DFT results

At the r2SCAN meta-GGA level, CaZn2Al (space group Cmcm) shows a Zn–Zn nearest-neighbor distance of 2.53 angstrom, a shortest Zn–Al bond length of 2.70 angstrom and a shortest Ca–Zn bond length of 3.05 angstrom.
At the r2SCAN meta-GGA level, the tantalum niobium selenide TaNb2Se4 (space group C2/m) shows a magnitude of e²qQ/h at the Nb site of 10.8 MHz and a highest pure quadrupole resonance frequency of niobium of 1.69 MHz.
At the r²SCAN+U level, the copper chromium plutonium oxide CuCr2PuO8 (space group Cmmm) shows an absorption cross section per unit volume of a small sphere in water from 400 to 700 nm of 13 μm²/μm³ and an absorption cross section per unit volume of a small sphere in water from 700 to 1350 nm of 7.3 μm²/μm³.
According to r2SCAN meta-GGA, RbKF2 (space group R-3m) has a Rb 4p PDOS per atom integrated over occupied states of 6.0, a DOS-weighted average of E − E_VBM over occupied Rb 4p states of -7.28 eV, a K 3p PDOS per atom integrated over occupied states of 6.0, a DOS-weighted average of E − E_VBM over occupied K 3p states of -9.72 eV, a F 2p PDOS per atom integrated over occupied states of 5.8 and a DOS-weighted average of E − E_VBM over occupied F 2p states of -0.24 eV.
At the r²SCAN+rVV10 level, Bi2S2BrCl (space group Pmm2) shows a ΔH_f of -0.7 eV/atom.
According to r²SCAN+rVV10, the thallium copper technetium chloride TlCu2TcCl8 (space group P-1) has a volume per atom of 24 Å^3/atom.
According to r2SCAN meta-GGA, the Mg-Ag-In compound Mg2Ag8In (space group Imm2) has an unscreened intraband plasma energy of 6.87 eV, an energy of the lowest-lying plasmon of 7.33 eV, a Q_LSP (−ε′/ε″) at 633 nm of 3.1, a total solar absorptance of an opaque surface of 16 %, a visible transmittance T_vis at a film thickness of 10 nm of 42 % and a width of the hyperbolic region of 0.00 eV.
At the r2SCAN meta-GGA level, Ba3Mg4Ag2 (space group C2/m) shows a real permittivity ε′ at 633 nm of -9.9 and an imaginary part of the dielectric function at 633 nm of 11.
At the r2SCAN meta-GGA level, the Sr-Mg-Ni-In compound SrMgNi2In4 (space group Amm2) shows a magnitude of e²qQ/h at the Mg site of 6.12 MHz and a highest pure quadrupole resonance frequency of magnesium of 1.71 MHz.
At the r2SCAN meta-GGA level, the barium calcium gallium silicide BaCaGa2Si2 (space group P63/mmc) shows an imaginary part of the interband dielectric function at 0.5 eV of 14, an imaginary part of the interband dielectric function at 0.75 eV of 17, an imaginary part of the interband dielectric function at 1 eV of 7.3, an imaginary part of the interband dielectric function at 1.25 eV of 6.4, an imaginary part of the interband dielectric function at 1.5 eV of 5.3 and an imaginary part of the interband dielectric function at 2 eV of 11.
According to r2SCAN meta-GGA, the Ba-La-Mg compound Ba4LaMg5 (space group P4/mmm) has a plasma energy of 3.10 eV, a √⟨v_F²⟩ of 4.36 ×10⁵ m/s, a bulk resistivity × electron mean free path of 23.1 ×10⁻¹⁶ Ω m², a lowest free-carrier plasma energy of 2.66 eV, an ω_p,max of 3.30 eV and an electrical resistivity times electron mean free path (ρ·λ) for transport along the best axis of 20.6 ×10⁻¹⁶ Ω m².
At the r2SCAN meta-GGA level, La5Ge2Sb (space group I4/mcm) shows a La 5d projected DOS at the Fermi level (states/eV per La atom) of 0.96, a La 4f projected DOS at the Fermi level (states/eV per La atom) of 0.087, a Ge 4s projected DOS at the Fermi level (states/eV per Ge atom) of 0.014, a Ge 4p projected DOS at the Fermi level (states/eV per Ge atom) of 0.21, a Sb 5s projected DOS at the Fermi level (states/eV per Sb atom) of 0.008 and a Sb 5p projected DOS at the Fermi level (states/eV per Sb atom) of 0.072.